Computed values

breakup of surface-bound CH₄ into surface-bound CH₃ and H fragments on (021)-oriented, Si-terminated C49 TiSi₂ (crystal axes chosen so that a < c < b) / harmonic transition-state theory on optB88-vdW//rev-vdW-DF2 (remark: the same calculation in rev-vdW-DF2 missed its lab check on barriers; the barrier may be too low, as DFT didn't follow the whole path) / log₁₀ of the forward rate constant kf (s⁻¹) at 200 °C -4.8 / log₁₀ of the forward rate constant kf (s⁻¹) at 300 °C -2.3 / log₁₀ of the forward rate constant kf (s⁻¹) at 400 °C -0.6 / log10(k_rev/s⁻¹) at 300 °C, per site at unit coverages -4.1 / log10 of the reactive uptake coefficient per gas-surface collision at T = 300 °C -13.6
unimolecular decomposition BCl₂(AsH₃)⁻ → Cl⁻ + BCl(AsH₃) in vacuum / ωB97M-V//ωB97X-D3(BJ) (remark: not checked against measurements; a ligand is only loosely held, with no true bond) / 0 K dissociation energy 1.42 eV